DFT results

optB88-vdW gives triclinic NaYbP$_2$S$_6$ (P$\bar{1}$) a total magnetic moment per atom of 0.09 Bohr magnetons per atom. r2SCAN+D3 predicts that full-Heusler Fe$_2$VSn (remark: in its own antiferromagnetic order) has a total magnetic moment per atom of 0.00 Bohr magnetons per atom. vdW-DF2 gives cubic strontium (Fm$\bar{3}$m) a total magnetic moment per atom of 0.00 Bohr magnetons per atom. revPBE predicts that tetragonal Y$_2$Fe$_{14}$B (P4$_2$/mnm) has a total magnetic moment per atom of 1.84 Bohr magnetons per atom. When it is measured, the saturation moment per atom is 1.79 μB. PBE0 predicts that tetragonal CeC2 (I4/mmm) (remark: in its own antiferromagnetic order) has a total magnetic moment per atom of 0.00 Bohr magnetons per atom. r2SCAN predicts that A15 trichromium silicide (remark: in its own antiferromagnetic order) has a total magnetic moment per atom of 0.00 Bohr magnetons per atom. HSEsol predicts that Ni2VGa (Fm-3m) has a total magnetic moment per atom of 0.18 Bohr magnetons per atom. PBE0 predicts that GGG garnet (remark: in its own antiferromagnetic order) has a total magnetic moment per atom of 0.00 Bohr magnetons per atom. HSE06 predicts that La5Si3 (I4/mcm) has a total magnetic moment per atom of 0.11 Bohr magnetons per atom. revPBE predicts that tetragonal uranium diarsenide (P4/nmm) (remark: in its own antiferromagnetic order) has a total magnetic moment per atom of 0.00 Bohr magnetons per atom. optB88-vdW gives C15 ZrZn2 (Fd-3m) a total magnetic moment per atom of 0.28 Bohr magnetons per atom. Experiment gives it a saturation moment per atom of 0.0567 μB (low temperature). LDA gives monoclinic TaNi$_3$ (P2$_1$/m) a total magnetic moment per atom of 0.00 Bohr magnetons per atom. vdW-DF-cx gives cubic ScCo$_2$ (Fd$\bar{3}$m) a total magnetic moment per atom of 0.53 Bohr magnetons per atom. r2SCANh predicts that orthorhombic BaEu$_2$ZnO$_5$ (Pnma) (remark: in its own antiferromagnetic order) has a total magnetic moment per atom of 0.00 Bohr magnetons per atom. BLYP gives orthorhombic BaFeF$_4$ (Cmc2$_1$) (remark: in its own antiferromagnetic order) a total magnetic moment per atom of 0.00 Bohr magnetons per atom. LDA predicts that α-chromium metal has a total magnetic moment per atom of 0.00 Bohr magnetons per atom. optB86b-vdW gives hexagonal Mn$_5$Si$_3$ a total magnetic moment per atom of 0.17 Bohr magnetons per atom. HSE06 predicts that pyrite-type rhodium diselenide has a total magnetic moment per atom of 0.33 Bohr magnetons per atom. revPBE+D3 predicts that tetragonal EuPd$_2$Si$_2$ (I4/mmm) (remark: in its own antiferromagnetic order) has a total magnetic moment per atom of 0.00 Bohr magnetons per atom. LDA predicts that H-phase Ti$_2$AlC has a total magnetic moment per atom of 0.00 Bohr magnetons per atom. r2SCAN+D3 gives cubic MnGa$_4$ (Im$\bar{3}$m) (remark: in its own antiferromagnetic order) a total magnetic moment per atom of 0.00 Bohr magnetons per atom. revPBE+D3 gives ilmenite FeTiO3 (R-3) a total magnetic moment per atom of 0.80 Bohr magnetons per atom. revPBE gives cubic pyrochlore Cd$_2$Re$_2$O$_7$ a total magnetic moment per atom of 0.00 Bohr magnetons per atom. AM05 predicts that hexagonal iron(III) selenite (P6$_3$/m) (remark: in its own antiferromagnetic order) has a total magnetic moment per atom of 0.00 Bohr magnetons per atom.